Simulation summary

ordered Ga0.5Al1.5O3 [No. 146] (biaxial ε∥ = -1.2%, (0001) plane) was studied in PBE+D3, where its electron effective mass m* equals 0.38 m_0.
AsNbO4 [No. 52] was studied in DFT-r2SCAN, where its electron effective mass m* equals 1.08 m_0.
Within DFT-PBE, Ca4PdO6 [R-3c] (-2.4% biaxial strain in the (0001) plane) is found to have an electron effective mass m* of 1.70 m_0.
La3Si2N3O4 [No. 71] was studied in DFT-PBE, where its electron effective mass m* equals 0.49 m_0.
ordered In0.5Al0.5N [No. 156] (+1.5% uniaxial strain parallel to [1-100]) was studied in GLLB-SC, where its electron effective mass m* equals 0.19 m_0.
ordered AlP0.25Sb0.75 [No. 38] was studied in DFT-PBE, where its electron effective mass m* equals 0.13 m_0.
BPO4 [No. 1] (biaxial ε∥ = -2%, (001) plane) was studied in DFT-PBEsol, where its electron effective mass m* equals 0.84 m_0.
Within LDA+U, Nb2Mo2O11 [No. 166] is found to have an electron effective mass m* of 0.62 m_0.
Within DFT-PBEsol, Li6AsPO8 [No. 195] is found to have an electron effective mass m* of 0.62 m_0.
Within DFT (LDA), Al6Sb5As [No. 6] (-3% uniaxial strain parallel to [100]) is found to have an electron effective mass m* of 0.16 m_0.
Ba2CaTi3O9 [P4/mmm] was studied in DFT-PBEsol, where its electron effective mass m* equals 0.56 m_0.
An atomically thin sheet of W2MoS4Se2 (biaxial in-plane strain ε = +1%) was studied in GFN1-xTB (tight binding), where its electron effective mass m* equals 0.47 m_0.
Within DFT-PBEsol, CsGeI2Br [No. 47] (biaxially strained by +2% in the (001) plane, cell otherwise fixed) (remark: doubtful) is found to have an electron effective mass m* of 0.20 m_0.
Within DFT-PBE, Zr3SiO8 [No. 38] is found to have an electron effective mass m* of 1.26 m_0.
Within PBEsol+U, TiYTa2O8 [C2] is found to have an electron effective mass m* of 1.47 m_0.
Within DFT (LDA), TiSiS4 [No. 115] is found to have an electron effective mass m* of 1.11 m_0.